Calculated properties

| Formula | System | Method | Remark | Reaction energy of the ligand's uptake [eV] |
|---|---|---|---|---|
| uncovered monoclinic HfO2 (-111) | reaction Hf(Me2amd)2* + H(Me2amd)(g) → Hf(Me2amd)3* + H* (on O) (Me2amd = N,N'-dimethylacetamidinate) at a top Hf atom (originally bonded to 6 O), 1.31 nm² cell | rev-vdW-DF2//r2SCAN+rVV10 | not checked against measurements; a state may be metastable; crowded by its periodic images; the last uptake includes an O atom's return to its site | -0.07 |